Calculated properties

* NiPt3Si4 (Pm): DFT-r2SCAN mass density 10.97 g/cm^3, energy relative to competing phases 4 meV/atom, cohesion energy 5.68 eV/atom, density of states at the Fermi energy 0.25 per eV per atom
* Bi3Te (Pmmm, No. 47): DFT (LDA) mass density 9.72 g/cm^3, energy relative to competing phases 55 meV/atom, density of states at the Fermi energy 0.62 per eV per atom
* beta-KSiH3 (Pnma, No. 62): r²SCAN+rVV10 mass density 1.51 g/cm^3, energy relative to competing phases 43 meV/atom, cohesion energy 2.75 eV/atom
* Ti3VMo (R3m): DFT-r2SCAN mass density 5.96 g/cm^3, energy relative to competing phases 8 meV/atom, cohesion energy 4.92 eV/atom, density of states at the Fermi energy 1.13 per eV per atom
* CrB-type ScGa: DFT-r2SCAN mass density 4.78 g/cm^3, energy relative to competing phases -35 meV/atom, cohesion energy 4.11 eV/atom, density of states at the Fermi energy 0.66 per eV per atom
* ordered Sr0.5Ca0.5O2 (P4/mmm, No. 123): DFT-r2SCAN mass density 4.09 g/cm^3, energy relative to competing phases 77 meV/atom
* LuYO2(O2) (P3m1, No. 156): r²SCAN+rVV10 mass density 6.93 g/cm^3, energy relative to competing phases 144 meV/atom, cohesion energy 6.53 eV/atom
* TaNb4C5 (I4/m): DFT-r2SCAN mass density 9.06 g/cm^3, energy relative to competing phases 12 meV/atom, cohesion energy 7.82 eV/atom, density of states at the Fermi energy 0.34 per eV per atom
* Ba2Cu2ThS5 (C2/m, No. 12): r²SCAN+rVV10 mass density 5.60 g/cm^3, energy relative to competing phases -42 meV/atom, cohesion energy 5.27 eV/atom
* SrPdCu (Pnma, No. 62): DFT-r2SCAN mass density 6.74 g/cm^3, energy relative to competing phases 66 meV/atom, cohesion energy 3.60 eV/atom, density of states at the Fermi energy 0.35 per eV per atom
* wurtzite-stannite Cu2ZnSiSe4: DFT-r2SCAN mass density 5.28 g/cm^3, energy relative to competing phases 2 meV/atom, cohesion energy 3.50 eV/atom; vs expt.: density = 5.22 g/cm³ (orthorhombic wurtz-stannite, observed)
* GeSe2 (Ibam, No. 72): r²SCAN+rVV10 mass density 4.40 g/cm^3, energy relative to competing phases 40 meV/atom, cohesion energy 3.42 eV/atom; vs expt.: GeSe2 (amorphous): density = 4.22 g/cm³; GeSe2 (phase not stated): cohesive energy = 3.14 eV per atom (heats of formation)